Crystal, Space group, Functional, Result, experiment
zinc scandium chromium sulfide (ZnScCrS4), #74, r2SCAN shifted to the HSE06 gap, refractive index at long wavelengths 2.67; electronic permittivity 7.10; refractive index at 589 nm 2.96; birefringence at long wavelengths 0.034; birefringence at 589 nm 0.042; onset of direct absorption at 1 per μm 2.44 eV, -
MnAlGe (manganese aluminum germanide), #62, r²SCAN, largest spin moment within a sphere 3.09 μB; best other order less best altermagnet -170 meV per magnetic atom, "MnAlGe (Cu2Sb type, P4/nmm): ordered moment 1.7 μB (for Mn, M(I) site)"
intermetallic PdGaAl, #107, r²SCAN, plasma frequency 6.89 eV; rms Fermi velocity 11.1 ×10⁵ m/s; resistivity times mean free path 11.7 ×10⁻¹⁶ Ω m²; lowest plasma frequency 4.34 eV; highest plasma frequency 7.86 eV; resistivity times mean free path along best axis 9.19 ×10⁻¹⁶ Ω m², -
intermetallic ZnAl2, #139, r²SCAN, width of hyperbolic range 0.00 eV; mean interband ε2 from 800 to 2500 nm 26, -
Y5TaN6, C2/m, r²SCAN, reflectance (450 nm) 19 %; reflectance (550 nm) 5 %; reflectance (633 nm) 20 %; reflectance (650 nm) 31 %, -
intermetallic TaNb14Au, #123, r²SCAN, colour CIELAB (L*) 84; colour CIELAB (a*) 0.00; colour CIELAB (b*) 9; colour CIELAB (C*) 9, -
cesium strontium vanadium iodide (CsSrVI6), #5, r2SCAN+U+rVV10, magnetisation 0.053 T, -
Hf3B4, Immm, r²SCAN, states at Fermi level with spin-orbit coupling 0.24 per eV per atom; cohesive energy with spin-orbit coupling 7.03 eV/atom, -
Sr3Al2(SeO3)6, R-3c, r²SCAN, electron effective mass 1.70 electron masses, -
Zn3SbBr3, #6, r2SCAN+rVV10, formation energy -0.62 eV per atom, -
thallium zinc indium bromide (TlZnInBr4), #11, r2SCAN+rVV10, electron effective mass 0.54 electron masses, -
intermetallic RuAuAl2, #65, r²SCAN, width of hyperbolic range 0.00 eV; mean interband ε2 from 800 to 2500 nm 21, -